Formula	Space group	System	Theory	Remark	Result
surface reaction CH<sub>3</sub>CHCH(a) → CH<sub>3</sub>CCH(a) + H(a) on the N termination of ε-TaN(10-11)	-	-	r2SCAN+rVV10//rev-vdW-DF2	not checked against measurements	energy change of the surface reaction, each species adsorbed on its own -0.82 eV
monoclinic HfO2	P21/c	F on O's site next to Si on Hf's site, charge +1, at a 3-fold site of O, C1 symmetry, atom: the defect's F, with 2 Hf, 1 O and 1 Si as neighbours	DFT (r2SCAN)	-	on-site IFC along the stiffest principal axis (rest of the lattice fixed) 10.1 eV/Å²; intermediate principal value of the onsite force-constant tensor Φ<sub>ii</sub> (all other atoms clamped) 8.64 eV/Å²; lowest eigenvalue of the single-atom Hessian (all other atoms frozen) 3.30 eV/Å²
hydroxylated α-cristobalite SiO<sub>2</sub>(101) (single silanols, 4.9 OH/nm²)	-	surface O atom (bonded to Si, and to Zr of the adsorbate; 0.4 Å below the adsorbate-free surface's top heavy atom) beside the adsorbed product of the step Zr-O-H* + Hf(NMe2)4 → Zr-O-Hf(NMe2)3* + HNMe2 (earlier: ZrCl4 binds at O-H and loses Cl as HCl, then H2O replaces the grafted group's Cl with OH, releasing HCl (three times)), adsorption density 0.61 nm⁻²	HSE06 ΔSCF on r2SCAN+rVV10 geometries	its lab check passed, but had no case like this; the product may have lower forms	O 1s binding energy (referenced to the vacuum level of the adsorbate-free surface, calibrated to one measured line) 536.88 eV; ΔE<sub>B</sub>(O 1s) relative to the substrate line -1.08 eV
Ru(cyclo[C(CH(CH3)2)CHCHC(CH2)CHCH])(tmm) adsorbed on Ru(0001)	-	tmm: trimethylenemethane	rev-vdW-DF2	this method missed its lab check	formation energy with Ru(s), CH<sub>4</sub>(g) and H<sub>2</sub>(g) as reference states 9.94 eV
a-InGaZnO<sub>4</sub> at a low density of 4.75 g/cm³	-	O atom (bonded to 1 In, 1 Ga and 1 Zn; 3.46 Å from the defect) at an O vacancy holding two H (charge +2; as one H on metal and a hydroxyl; the missing O was bonded to 1 In and 3 Zn; nearest metals Zn at 1.9 Å, In at 1.9 Å, Zn at 2.0 Å, Zn at 3.1 Å and Zn at 3.2 Å)	HSE06 on r2SCAN geometries	such values missed their lab check; a learned potential made the glass	nuclear quadrupole coupling constant C_Q of ¹⁷O 5.37 MHz
substitutional N on the O site in amorphous In-Zn-O (In:Zn = 5:1)	-	O site with Zn–O = 1.93 Å and In–O = 2.10, 2.14 Å before defect formation	DD-PBE0	a learned potential made the glass; not checked against measurements, and a related check on crystals missed; one site in one model	ΔE for filling V_O with ½N<sub>2</sub> (q = 0 → -1, E<sub>F</sub> = E<sub>CBM</sub>, negative if favorable) 1.02 eV; ΔE for filling V_O with ½N<sub>2</sub> (q = +2 → -1, E<sub>F</sub> = E<sub>CBM</sub>, negative if favorable) 1.92 eV
the gas-phase dissociative ionization e⁻ + SnF(OH) → Sn(OH) + F⁺ + 2 e⁻	-	-	CCSD(T)//ωB97X-D3(BJ)	not checked against measurements	E<sub>th</sub> (thermochemical, 0 K) 22.67 eV
hydrogen interstitial at the coincident-site interface joining B20 CoSi(001) to the N-terminated TiN(111) face	-	most stable solute position, Γ = 1/1.15 atoms/nm², 6:15 interface supercell, twisted by 0°, TiN lattice strained 1.5% and -2.4%	DFT (r2SCAN)	an idealized interface, with no sites tried inside the TiN; may not be fully relaxed; the host has moments that may be an artifact; the interface was relaxed in a higher electronic state	d<sub>min</sub>(H-N) at the H solute 1.05 Å; H solute charge from Bader analysis 0.34 e; site volume of the H solute from Voronoi tessellation 8.2 Å^3
Co single atom + 2 V_Se (adjacent, both top layer) in free-standing 1H-WSe<sub>2</sub> monolayer	-	-	rev-vdW-DF2 on r2SCAN+rVV10 geometries	not checked against measurements; assumes that the spin changes freely	through-sheet diffusion barrier from above, starting at the landing site 3.27 eV; crossing barrier from the lower face to the upper face, with the landed adatom as initial state 1.23 eV
gas-phase dissociative ionization e⁻ + SiMe2(NHtBu) → SiMe(NHtBu)⁺ + CH3 + 2 e⁻	-	-	B2GP-PLYP-D3(BJ)//ωB97X-D3(BJ)	not checked against measurements	E<sub>th</sub> (thermochemical, 0 K) 9.37 eV
Ga<sub>2</sub>PdLu	Cmcm	r²SCAN geometry, a < c < b setting	r2SCAN + Boltzmann transport with a constant relaxation time	this method missed its lab check on Hall coefficients for a constant mean free path	ordinary Hall coefficient for B ∥ a and ω<sub>cτ</sub> ≪ 1 at 295 K (R<sub>H</sub> < 0 for electrons) 2.64 ×10⁻¹⁰ m³/C; low-field ordinary Hall constant at 295 K for a field applied along the b direction (positive if hole-like) 5.36 ×10⁻¹⁰ m³/C; low-field ordinary Hall coeff. (295 K, B ∥ c, n-type negative) 4.07 ×10⁻¹⁰ m³/C; low-field ordinary Hall constant at 295 K, averaged over field directions (positive if hole-like) 4.02 ×10⁻¹⁰ m³/C
4H-SiC	-	Fe in an interstitial position, 4H polytype, charge +1, spin 3/2, about C3v symmetry, nucleus: C with 4 Si at 1.89 to 1.94 Å and 1 Fe at 2.36 Å, 2.36 Å from the atom with the most spin, mean of 3 alike	hybrid DFT (HSE06)	-	A<sub>iso</sub>(¹³C) 12.8 MHz; axial component b of the carbon-13 hyperfine tensor (A∥ = a + 2b) 2.26 MHz; spin density integrated over the atom's Voronoi cell 0.034 electrons; PAW-sphere s spin population of the atom 0.006 electrons; PAW-sphere p spin population of the atom 0.016 electrons